Calculated properties

PET-OMAD-S (machine-learned potential) predicts that W3V (space group P4/mmm) (remark: without LO-TO splitting) has a top zone-centre optical mode of 279 1/cm.
HSEsol predicts that cubic ytterbium lutetium scandium oxide Yb6LuScO2 (space group Fm-3m, No. 225) has a volume of 24.6 Å3/atom.
HSE06 predicts that cubic RhSbS (space group P213, No. 198) has a theoretical bandgap energy of 1.50 eV.
optB88-vdW gives tetragonal rubidium sodium magnesium chloride RbNaMgCl4 (space group I4mm, No. 107) (remark: doubtful: it includes the strain energy of another functional's geometry) a formation energy from the elements of -2.10 eV per atom.